First-principles data

| formula | space group | system | functional | computed band gap [eV] | experiment |
|---|---|---|---|---|---|
| PbMg<sub>7</sub>Hg<sub>4</sub>Zn<sub>4</sub>S<sub>16</sub> | I-4 | - | evGW0 | 1.96 | - |
| BiThTe | P4/nmm | - | HSE06 with spin-orbit coupling | 0.00 | - |
| Zn17CoW18N36 | P-3m1 | - | r2SCAN meta-GGA | 0.00 | - |
| LiPdSi | P6<sub>3</sub>/mmc | - | r2SCAN meta-GGA | 0.00 | - |
| PbTi<sub>2</sub>O<sub>6</sub> | Pbcn | - | HSE06 hybrid DFT | 3.35 | - |
| Mg<sub>2</sub>HgTe<sub>3</sub> | Cc | - | DD-RSH-CAM with spin-orbit coupling | 2.21 | - |
| In<sub>10</sub>Si<sub>2</sub>O<sub>19</sub> | Pm | - | r2SCAN meta-GGA | 1.47 | - |
| Bi<sub>3</sub>In<sub>4</sub>S<sub>10</sub> | P-1 | - | HSE06 hybrid DFT | 1.56 | - |
| Th<sub>3</sub>RuTe<sub>2</sub> | C2/m | - | HSE06 hybrid DFT | 0.00 | - |
| Ni2V4O9 | Cc | - | HSE06 hybrid DFT | 1.13 | - |
| Ba<sub>2</sub>La<sub>2</sub>O<sub>5</sub> | Cmce | - | HSE06 hybrid DFT | 4.63 | - |
| Cu<sub>3</sub>AsSe<sub>2</sub>S<sub>2</sub> | C2 | - | r2SCANh | 0.44 | - |
| α-tin monotelluride | - | - | HSE06 hybrid DFT | 0.34 | SnTe (NaCl type, Fm-3m): band gap 0.18 eV (at L) |
| Sr<sub>23</sub>PbHf<sub>4</sub>O<sub>32</sub> | Cmmm | - | HSE06 hybrid DFT | 4.14 | - |
| Ag<sub>2</sub>HgSiSe<sub>2</sub>S<sub>2</sub> | C2 | - | HSE06 hybrid DFT | 1.27 | - |
| Ag<sub>8</sub>Hg<sub>3</sub>Ge<sub>4</sub>OsTe<sub>8</sub>S<sub>8</sub> | P1 | - | r2SCANh | 0.00 | - |
| SrBe<sub>2</sub>N<sub>2</sub> | I4/mcm | - | HSE06 hybrid DFT | 3.13 | - |
| SnBr2F2 | C2/c | - | HSE06 hybrid DFT | 3.20 | - |
| YIn<sub>7</sub>Si<sub>8</sub>O<sub>28</sub> | C2 | - | r2SCANh | 4.75 | - |
| MgInGaTe<sub>4</sub> | I-4 | start: r²SCAN | GW (G₀W₀@r2SCAN) | 2.49 | - |
| orthorhombic barium titanium oxide | - | - | HSE06 hybrid DFT | 3.88 | BaTiO3 (tetragonal, P4mm): band gap 3.2 eV |
| Nb<sub>5</sub>Sb<sub>4</sub> | I4/m | - | r2SCAN meta-GGA | 0.00 | band gap 0 eV (a metal, no gap) |
| MoPt<sub>2</sub> | Immm | - | r2SCAN meta-GGA | 0.00 | - |
| ZrSe | P4/nmm | - | r2SCAN meta-GGA | 0.00 | - |
| AgZn<sub>3</sub>InS<sub>5</sub> | P1 | - | r2SCAN meta-GGA | 1.74 | - |
| Zn16AsO15 | Cm | - | B3LYP | 1.40 | - |
| BaSr(O2)2 | C2/m | - | r2SCAN0 | 5.30 | - |
| BaMg4Si2 | P42/mnm | - | r2SCAN meta-GGA | 0.00 | - |
| Ca<sub>3</sub>AsP | P2<sub>1</sub>/c | - | r2SCAN+rVV10 | 1.24 | - |
| MgCl<sub>2</sub>·H<sub>2</sub>O | Pnma | - | HSE06 hybrid DFT | 7.07 | - |
| As2O3 | P21 | - | r2SCAN+rVV10 | 3.77 | As2O3 (phase not stated): band gap 4.0 eV |
| La<sub>2</sub>Pt<sub>6</sub>Sn | R-3m | no spin | r2SCAN meta-GGA | 0.00 | - |